CoNi (R-3m) | EAM (force field) | energy per atom referenced to the P4/nmm structure: 138.9 meV atom⁻¹
TiNiCu2 (P21/m, No. 11) | SCAN (remark: doubtful: it includes the strain energy of another functional's geometry) | energy per atom referenced to the P4/nmm structure: 45.25 meV atom⁻¹
RuSi (P63/mmc) | LDA (remark: doubtful: it includes the strain energy of another functional's geometry) | energy per atom referenced to the P4/nmm structure: 86.10 meV atom⁻¹
WC (P63/mmc) | MACE-MPA-0 (machine-learned potential) | energy per atom referenced to the P4/nmm structure: -278.2 meV atom⁻¹